DFT results

crystal & symmetry & system & expt. & method & remark & E_form [eV/atom] \\
\hline
Pb2TiZrO6 & Pmm2 & - & - & MACE-MPA-0 (machine-learned potential) & doubtful: it relaxed to a cell whose proportions differ from the given one's by over 8% & -2.52 \\
Ta2O5 & Cmmm & - & Ta2O5 (phase not stated): formation enthalpy -488.8 kcal/mol (298 K, combustion calorimetry) & GGA-PBE & - & -2.84 \\
Cu₆InSn & P4/mmm & - & - & SevenNet-l3i5 (machine-learned potential) & - & 0.02 \\
InGaSe2Te & P3m1 & - & - & PBEsol+D3(BJ) & doubtful: it includes the strain energy of another functional's geometry & -0.33 \\
LaPb2NbO6 & Pmm2 & - & - & r²SCAN & - & -2.44 \\
RbNa₅S₆ & Amm2 & - & - & GGA-PBE & doubtful: it includes the strain energy of another functional's geometry & -0.80 \\
Sn₂GeTe₃ & P3̄m1 & - & - & GGA-PBEsol & - & -0.24 \\
ordered Sc₀.₅In₀.₅N & P4/mmm & - & - & SevenNet-0 (machine-learned potential) & - & -0.85 \\
Ni2SeS & P-6m2 & - & - & GGA-PBEsol & doubtful: it includes the strain energy of another functional's geometry & -0.31 \\
CuGaCl₄ & P2/m & - & - & PET-OMat-S (machine-learned potential) & doubtful: it includes the strain energy of another functional's geometry & -0.95 \\
CrNbC & P2/m & - & - & SCAN & doubtful: it includes the strain energy of another functional's geometry & -0.20 \\
Ti₃Mo₃Ge₅ & Cm & - & - & rSCAN & doubtful: it includes the strain energy of another functional's geometry & 0.00 \\
ordered HfS₁.₂₅Te₀.₂₅Se₀.₅ & Cm & - & - & optB88-vdW & - & -1.63 \\
Sr₂TiCrO₆ & P4/mmm & - & - & GGA-PBEsol & - & -2.89 \\
Au₃Ag₂Cu₇ & P4̄m2 & - & - & AM05 & doubtful: it includes the strain energy of another functional's geometry & -0.01 \\
PdNi & C2/m & - & - & optB88-vdW & doubtful: it includes the strain energy of another functional's geometry & 0.05 \\
PbB₂SnO₆ & R3̄ & - & - & PW91 & - & -2.08 \\
ordered Ge₀.₅Si₀.₅O₂ & P2₁ & - & - & GGA-PBE & - & -2.12 \\
ordered Al₀.₂₅Sc₀.₅In₀.₂₅N & I4/mmm & - & - & GGA-PBEsol & - & -1.23 \\
MgNi₄O₆ & Cmcm & - & - & PBE+U & - & -1.42 \\
Al₂Hf₂O₇ & C2/m & - & - & DFT-LDA & doubtful: it includes the strain energy of another functional's geometry & -3.37 \\
ordered CdSnS₁.₅Te₀.₅ & P3m1 & - & - & r²SCAN & - & -0.44 \\
HfTiSn2S8 & C2/m & - & - & GGA-PBEsol & doubtful: it includes the strain energy of another functional's geometry & -0.89 \\
GeSiN₂O & P1 & P1 order with 62% unlike pairs & - & PW91 & doubtful: it includes the strain energy of another functional's geometry & -1.01 \\